LuScS<sub>2</sub>BrCl (Pmm2) by HSE06+D3 -> volume 27 A^3/atom
Cd<sub>2</sub>Zn<sub>4</sub>S<sub>2</sub>TeSe<sub>3</sub> (C2) by LDA -> average electron effective mass 0.08 m_0
Ga2Al2N3P (Cm) by MACE-MPA-0 (machine-learned potential) -> heat of formation -0.6 eV per atom
MgZn4O5 (I4/m) by GGA-PBEsol -> lowest zone-centre optic mode frequency (negative when imaginary) 148.8 1/cm
h-BN (P63/mmc) by rVV10 -> heat of formation -1.3 eV per atom [observed: formation enthalpy -1.32 eV/atom (hexagonal, 298 K, combustion calorimetry)]
SrIrCoB<sub>2</sub> (I-4m2) by AM05+SOC -> mean density of states in a window of roughly ±0.2 eV centred on E<sub>F</sub> 0.222 states/eV per atom
YNiP2 (I-4m2) by GGA-PBEsol (remark: without LO-TO splitting) -> highest phonon wavenumber at q = 0 (without LO–TO splitting) 389 1/cm
ordered In<sub>0.5</sub>Ga<sub>0.5</sub>As<sub>0.75</sub>P<sub>0.25</sub> (R3m) by vdW-DF-cx (remark: doubtful: it includes the strain energy of another functional's geometry) -> heat of formation -0.1 eV per atom